DFT results

tin bismuth telluride SnBi₂Te₄ (space group Fmmm) by PET-OMAD-S (machine-learned potential) → energy relative to the I4̄m2 ordering 21.30 meV atom⁻¹
CaMgNH (space group C2) by LAK (remark: doubtful: it includes the strain energy of another functional's geometry) → energy relative to the I4̄m2 ordering -104.2 meV atom⁻¹
Al₃P₂As (space group C222₁) by DFT-PBE (remark: doubtful: it includes the strain energy of another functional's geometry) → energy relative to the I4̄m2 ordering -1.827 meV atom⁻¹
In₃P₂Sb (space group C222₁) by PBE+D3(BJ) (remark: doubtful: it includes the strain energy of another functional's geometry) → energy relative to the I4̄m2 ordering -9.949 meV atom⁻¹